Task: estimate the rev-vdW-DF2 result for Y3Ti2N4 [P-3m1, trigonal].
Answer: net magnetization 0.0 μ_B/atom